Computed values

Calculations on CuPt-ordered In$_{0.5}$Ga$_{0.5}$As with PBEsol yield a unit-cell edge length a of 4.154 Å, a c lattice constant of 20.44 Å, a crystal density of 5.453 g/cm^3, a mean NN distance of 2.500 Å and a mean interatomic distance between indium and its 4 nearest neighbouring atoms of 2.600 Å. With r2SCAN, we obtain for a Ge dopant on an As site in Rb$_3$As (P6$_3$/mmc) (1 out of 6) a unit-cell edge length a of 6.118 Å, a c lattice constant of 10.84 Å, an average bond length at the dopant site (11 nearest neighbors) of 3.836 Å and a change in average atomic volume of 2.139 %. With PBE, we obtain for a F dopant on an O site (site 1 of 3) in ordered Mg$_{0.4}$Zn$_{0.6}$O (C2/m) (1 out of 15) a unit-cell edge length a of 9.638 Å, a unit-cell parameter b of 4.334 Å, a c lattice constant of 6.807 Å, an average bond length at the dopant site (6 nearest neighbors) of 2.293 Å and a change in average atomic volume of 2.844 %. With PBEsol, we obtain for O substituting for N (next to 1 Ge) in MgGeN2 (P3m1) (under +1.6% of biaxial strain in the (0001) plane (on the ordered crystal's own axes), 1 in 18) a unit-cell edge length a of 3.260 Å, a c lattice constant of 5.313 Å, a mean distance between the dopant and the closest atom of 1.841 Å and a change in average atomic volume of -0.246 %. Calculations on a Ta dopant on a Ti site in 1T-TiS$_2$ (1 out of 9) with r²SCAN+D3(BJ) yield a unit-cell edge length a of 3.398 Å, a c lattice constant of 5.718 Å, an average bond length at the dopant site (6 nearest neighbors) of 2.438 Å and a change in average atomic volume of 0.284 %. With PBEsol, we obtain for Cl substituting for O (site 4 of 4) in TaNbV2O10 (P4) (1 in 20) a unit-cell edge length a of 6.720 Å, a c lattice constant of 4.374 Å, a mean distance between the dopant and the closest atom of 2.377 Å and a change in average atomic volume of 6.947 %. With PBE, we obtain for a Ta dopant on a Ti site in ScTiCo$_4$ (F-43m) (1 out of 4) a unit-cell edge length a of 6.770 Å, an average bond length at the dopant site (16 nearest neighbors) of 2.836 Å and a change in average atomic volume of 0.063 %. With LDA, we obtain for an Al dopant on a Ge site (next to 3 C) in Ge$_3$C (R3m) (1 out of 21) a unit-cell edge length a of 3.539 Å, a c lattice constant of 18.19 Å, an average bond length at the dopant site (3 nearest neighbors) of 2.138 Å and a change in average atomic volume of -1.114 %. Calculations on a Ti dopant on a Sn site in Ba$_2$ZrSnO$_6$ (Fm-3m) (1 out of 4) with PBE yield a unit-cell edge length a of 8.379 Å, an average bond length at the dopant site (6 nearest neighbors) of 2.028 Å and a change in average atomic volume of -1.345 %. Calculations on a Zn dopant on an Ag site in LaAgPbSb (P4/nmm) (1 out of 8) with PBE yield a unit-cell edge length a of 4.657 Å, a c lattice constant of 10.13 Å, an average bond length at the dopant site (12 nearest neighbors) of 3.233 Å and a change in average atomic volume of -0.293 %. Calculations on CdHgZnSe$_3$ (Imm2) with PBEsol yield a unit-cell edge length a of 4.193 Å, a unit-cell parameter b of 4.199 Å and a c lattice constant of 18.01 Å. With r2SCAN, we obtain for a N dopant on an O site (site 3 of 3) in ordered Cd$_{0.2}$Mg$_{0.8}$O (I-4m2) (doped with 10% nitrogen) a unit-cell edge length a of 3.339 Å, a c lattice constant of 23.06 Å, an average bond length at the dopant site (4 nearest neighbors) of 2.051 Å and a change in average atomic volume of 1.604 %.